Calculated properties

Within r2SCAN meta-GGA, CuHo2KSe4 [Cmcm] is found to have a density of 6.16 g/cm³ and an energy above competing phases of -13 meV/atom.
Within r2SCAN meta-GGA, Al2Ho2Ge3 [C2/m] is found to have a density of 6.83 g/cm³, an energy above competing phases of 17 meV/atom and a states at Fermi level of 0.54 per eV per atom.
AlB2-type magnesium diboride [P6/mmm] was studied in r2SCAN meta-GGA, where its density equals 2.66 g/cm³, its energy above competing phases equals -29 meV/atom, its cohesive energy equals 4.88 eV/atom and its states at Fermi level equals 0.22 per eV per atom. Measurements on it find a density of 2.57 g/cm³ and a cohesive energy of 323.3 kcal/mol, or 4.673 eV per atom (derived from formation enthalpy at 298 K).
Ba2NiWO6 [Fm-3m] was studied in r2SCAN meta-GGA, where its density equals 7.75 g/cm³, its energy above competing phases equals -30 meV/atom and its cohesive energy equals 6.00 eV/atom.
Within r²SCAN+U+rVV10, BaTiF6 (barium hexafluorotitanate) [Fm-3m] is found to have a density of 2.81 g/cm³ and an energy above competing phases of 109 meV/atom.
Within r²SCAN+rVV10, TiS [P-6m2] is found to have a density of 4.51 g/cm³, an energy above competing phases of -149 meV/atom, a cohesive energy of 5.69 eV/atom and a states at Fermi level of 0.14 per eV per atom. Measurements on TiS (P63/mmc) find a density of 4.57 g/cm³ (x-ray).
V6Sr8O19 [C2] was studied in r²SCAN+U, where its density equals 5.15 g/cm³ and its energy above competing phases equals 6 meV/atom.
Within r2SCAN meta-GGA, In3Co2La9 [P-3m1] is found to have a density of 6.50 g/cm³, an energy above competing phases of 29 meV/atom, a cohesive energy of 4.05 eV/atom and a states at Fermi level of 0.84 per eV per atom.